MnP-type nickel monosilicide, vacancy-mediated Ge diffusion on the Si sublattice, path: the lowest for long-range travel along one line by RPBE (remark: not checked against measurements) => barrier height for migration 1.40 eV
Pd adatom on a Fe2P-type Pd2Si(11-20) surface whose outermost layer is palladium, ideal cut, lowest-energy termination by DFT (r2SCAN) (remark: this method missed its lab check on pure metals' adatoms; this ideal face wouldn't be stable in equilibrium; the crystal distorts easily, so it may depend on the cell) => activation energy for migration along [001] 0.78 eV, migration barrier along [001] relative to the lowest metastable state on the path 0.30 eV
pentatitanium trisilicide (Ti5Si3) [P63/mcm, #193], vacant Ti site by RPBE (remark: the same calculation in r2SCAN missed its lab check on diffusion in compounds) => activation energy for migration within the ab plane 2.89 eV, activation energy for diffusion in the basal plane (formation + migration), stoichiometric crystal at 300 °C 5.40 eV, migration barrier along c 1.50 eV, defect formation energy plus migration barrier along the c axis, stoichiometric crystal at 300 °C 4.01 eV
cobalt monosilicide (CoSi) [P213, #198], interstitial Si by RPBE (remark: the same calculation in r2SCAN missed its lab check on diffusion in compounds; its lowest form is Si on Co's site plus Co interstitial) => barrier height for migration 0.69 eV, diffusion activation energy Q, E_f + Em, stoichiometric composition at 300 °C 6.51 eV, migration energy referenced to the lowest-energy metastable state on the migration path 0.16 eV, transition-state energy referenced to the unreconstructed defect 0.17 eV
CuAl2 [I4/mcm], Zr migration by the vacancy mechanism, on Al's site, paired with a vacancy of Al by DFT (r2SCAN) (remark: not checked against measurements; an upper bound; activation energies built on it missed their lab check) => barrier to migration parallel to the (110) plane 2.03 eV, upper bound on the 3D migration barrier 3.06 eV, highest saddle-point energy for solute jumps, relative to the most stable solute–vacancy pair 1.95 eV
the Ru adatom on hcp Ru(0001), in a larger cell of 150 sites, ideal cut by DFT (r2SCAN) (remark: this method missed its lab check; uses lower magnetic states in which it wasn't relaxed) => barrier height for migration 0.59 eV
diffusion of the Si self-interstitial along the Σ9 (221)[1-10] symmetric tilt grain boundary in fluorite CoSi2 by DFT-PBEsol (remark: not checked against measurements; a path might leave an antisite behind) => migration energy barrier in the [11-4] direction 1.50 eV
aluminum (Al), vacancy-mediated Ag diffusion on the Al sublattice, path: the lowest for long-range travel by DFT (r2SCAN) => barrier height for migration 0.76 eV
molybdenum phosphide (MoP) [P-6m2, #187], Cu diffusing by the vacancy mechanism, on P's site, paired with a vacancy of P by optB86b-vdW on r²SCAN geometries (remark: not checked against measurements; activation energies built on it missed their lab check) => barrier to migration parallel to the (001) plane 1.90 eV, upper bound on the 3D migration barrier 4.25 eV, highest saddle-point energy for solute jumps, relative to the most stable solute–vacancy pair 1.18 eV
Al3Sc [Pm-3m], Cu migration by the vacancy mechanism, on Al's site, paired with a vacancy of Al by RPBE on r²SCAN geometries (remark: not checked against measurements; activation energies built on it missed their lab check) => 3D migration barrier 0.99 eV, highest saddle-point energy for solute jumps, relative to the most stable solute–vacancy pair 0.94 eV
zinc-blende Si0.5Ge0.5 [F-43m, #216], H diffusing interstitially, an ordered alloy, path: the lowest for long-range travel, charge -1 by DFT (r2SCAN) (remark: not checked against measurements) => barrier height for migration 0.86 eV, migration volume (positive if pressure raises the barrier) -0.3 Å3, slope of migration energy vs. tensile biaxial strain in the (001) plane 2 meV/%, lowest (signed) strain coefficient of the migration energy among orientations, under uniaxial tension along [110] -26 meV/%, (∂Em/∂ε)_max over orientations, uniaxial stress along [110], tension positive 28 meV/%
hexagonal lanthanum oxide [P-3m1, #164], Hf diffusing interstitially, path: the lowest for long-range travel within one plane, charge +4 by DFT-PBEsol (remark: not checked against measurements) => barrier height for migration 1.50 eV, migration volume (positive if pressure raises the barrier) 6.6 Å3, slope of migration energy vs. tensile biaxial strain in the (001) plane -11 meV/%, lowest (signed) strain coefficient of the migration energy among orientations, under uniaxial tension along [100] -61 meV/%, (∂Em/∂ε)_max over orientations, uniaxial stress along [100], tension positive 48 meV/%
Ru2Si [Pnma, #62], interstitial Ru by DFT-PBEsol (remark: the same calculation in r2SCAN missed its lab check on diffusion in compounds; its lowest form is Ru on Si's site plus Si interstitial) => activation energy for migration along [010] 1.19 eV, activation energy for diffusion along b (formation + migration), stoichiometric crystal at 300 °C 4.82 eV, migration barrier along the b axis relative to the lowest metastable state on the path 0.28 eV, migration barrier along c 1.19 eV, defect formation energy plus migration barrier along the c axis, stoichiometric crystal at 300 °C 4.82 eV, migration barrier along the c axis relative to the lowest metastable state on the path 0.28 eV
α-calcium fluoride, vacancy-mediated O diffusion on the F sublattice, path: the lowest for long-range travel, charge 0 by hybrid DFT (HSE06) (remark: not checked against measurements) => barrier height for migration 1.04 eV, migration volume (positive if pressure raises the barrier) 0.9 Å3, rate of change of the diffusion barrier with equibiaxial tensile strain in the (001) plane, lowest value over orientations -79 meV/%, dE_m/dε for in-plane biaxial strain, (001) plane (ε > 0 in tension, max. over orientations) 29 meV/%, lowest (signed) strain coefficient of the migration energy among orientations, under uniaxial tension along [110] -44 meV/%, (∂Em/∂ε)_max over orientations, uniaxial stress along [110], tension positive 8 meV/%
diffusion of the Al vacancy in bulk CsCl-type RuAl by DFT (r2SCAN) (remark: not checked against measurements; not relaxed in its magnetic state) => migration energy (Em) 2.61 eV
niobium disilicide (NbSi2) [P6222, #180], niobium-on-silicon-site plus silicon monovacancy pair by DFT-PBEsol (remark: the same calculation in r2SCAN missed its lab check on diffusion in compounds; a lower path may exist) => activation energy for migration within the ab plane 2.30 eV, activation energy for diffusion in the basal plane (formation + migration), stoichiometric crystal at 300 °C 6.64 eV